Task: estimate the r²SCAN result for ClGaSe in Pmmn (remark: doubtful: it includes the strain energy of another functional's geometry).
Answer: formation energy -0.8 eV per atom

Q: What does PET-OMat-S (machine-learned potential) give for MnSnPb in Ima2?
A: The formation energy is 0.1 eV per atom.

Task: estimate the WC result for Co₂ReSi in Fm-3m (remark: doubtful: it includes the strain energy of another functional's geometry).
Answer: formation energy 0.0 eV per atom

Task: estimate the HSE result for Ag₂P₄Pb₃Zn₂ in P-3m1 (remark: doubtful: it includes the strain energy of another functional's geometry).
Answer: formation energy 0.0 eV per atom

Task: estimate the HSE result for chalcopyrite AlCuSe₂.
Answer: formation energy -0.8 eV per atom

Q: What does DFT-LDA give for Al₂GaMg in I-4m2?
A: The formation energy is 0.0 eV per atom.

Task: estimate the MACE-MPA-0 (machine-learned potential) result for Cd₂Hg₂S₃Se in Pmm2.
Answer: formation energy -0.4 eV per atom

Q: What does PET-OMat-S (machine-learned potential) give for MgAg2SnTe3Se in Ama2?
A: The formation energy is -0.4 eV per atom.

Task: estimate the GGA-PBEsol result for Ba₂H₃In₃Sn₃Sr in R3.
Answer: formation energy -0.5 eV per atom

Task: estimate the PET-OMAD-S (machine-learned potential) result for Zn2PSb3 in Cmc21.
Answer: formation energy 0.1 eV per atom

Q: What does HSE give for ScSnN2 in P4/mmm (remark: doubtful: it includes the strain energy of another functional's geometry)?
A: The formation energy is -0.6 eV per atom.

Q: What does SCAN+rVV10 give for HfK₂PbSe₄ in P2/m?
A: The formation energy is -1.3 eV per atom.

Q: What does HSE give for SnSbF5 in P1 (remark: doubtful: it includes the strain energy of another functional's geometry)?
A: The formation energy is -2.3 eV per atom.

Q: What does DFT-LDA give for C₁₀H₁₂N₄O₅S in P1 (remark: doubtful: it includes the strain energy of another functional's geometry)?
A: The formation energy is -0.5 eV per atom.

Q: What does rev-vdW-DF2 give for TaMo3S7Te in P3m1?
A: The formation energy is -0.9 eV per atom.

Q: What does HSE06+D3(BJ) give for C23H12F3NO6Se4 in P-1 (remark: doubtful: it includes the strain energy of another functional's geometry)?
A: The formation energy is -0.3 eV per atom.

Q: What does SCAN give for C₂Hf₃S₂Ti in P-6m2 (remark: doubtful: it includes the strain energy of another functional's geometry)?
A: The formation energy is -1.5 eV per atom.

Q: What does GGA-PBEsol give for Cd₄Se₇TeZn₄ in Pmm2?
A: The formation energy is -0.6 eV per atom.

Q: What does HSE give for MnFe2PdNi2 in P4mm (remark: doubtful: it relaxed to a cell whose proportions differ from the given one's by over 8%)?
A: The formation energy is -0.3 eV per atom.

Task: estimate the GGA-PBEsol result for MgCoO2 in Pmmm.
Answer: formation energy -1.7 eV per atom

Task: estimate the HSE result for GeSSe in P2/m (remark: doubtful: it includes the strain energy of another functional's geometry).
Answer: formation energy 0.0 eV per atom

Q: What does OFR2 give for Al₃Co₂ in P-3m1?
A: The formation energy is -0.4 eV per atom.

Q: What does DFT-LDA give for C₂₀H₈Se₂ in P2₁/c (remark: doubtful: it includes the strain energy of another functional's geometry)?
A: The formation energy is 0.2 eV per atom.

Task: estimate the SevenNet-0+D3(BJ) (machine-learned potential) result for C4H11NO2Te in Pmn21 (remark: doubtful: it relaxed to a cell whose proportions differ from the given one's by over 8%).
Answer: formation energy -0.3 eV per atom